First-principles data

[optB88-vdW//r2SCAN+rVV10] SiOCH, modeled as methylated amorphous SiO2 with 2.8 Si-CH3 and 1.4 OH per nm², RuO4 adsorbed on a full inhibitor layer of butyltrihydroxysilane (bound by Si(nBu)(OH)3 → SiC4H11O3* + H*; 2.8 per nm²), 1.45 nm² cell (remark: not checked against measurements; one patch of a glass that a learned potential made; the slab may have a lower form): energy change on adsorption of the intact molecule (negative if bound) = -0.60 eV
[optB88-vdW//r2SCAN+rVV10] bare W(110), tetrakis(tert-butoxo)hafnium adsorbed on a full inhibitor layer of bis(dimethylamino)dimethylsilane (bound by SiMe2(NMe2)2 → SiC4H12N* + C2H6N*; 1.3 per nm²), less one molecule per cell,, 1.48 nm² cell (remark: not checked against measurements; crowded by its periodic images): energy change on adsorption of the intact molecule (negative if bound) = -1.04 eV
[r2SCAN+rVV10] pristine Ru(0001), RuO4 adsorbed on a full inhibitor layer of methanethiol (bound by MeSH → CH3S* + ½ H2; 6.3 per nm²), less one molecule per cell,, 1.57 nm² cell (remark: not checked against measurements; the inhibitors move aside, over an unknown barrier): energy change on adsorption of the intact molecule (negative if bound) = -3.51 eV
[HSE06-D3(BJ)//r2SCAN+rVV10] amorphous Al2O3 with 7.2 OH per 100 Å² of surface, MoOCl4 adsorbed on a full inhibitor layer of ethanol (bound by EtOH + OH* → C2H5O* + H2O; 5.4 per nm²), less one molecule per cell,, 1.11 nm² cell (remark: not checked against measurements; one patch of a glass that a learned potential made; the slab has a lower form): energy change on adsorption of the intact molecule (negative if bound) = -0.79 eV
[optB88-vdW//r2SCAN+rVV10] amorphous Si3N4 with 4.3 × 10¹⁴ F/cm² and 4.3 × 10¹⁴ NH/cm², MoF6 adsorbed, 1.16 nm² cell (remark: not checked against measurements; one patch of a glass that a learned potential made; the slab has a lower form): energy change on adsorption of the intact molecule (negative if bound) = -0.48 eV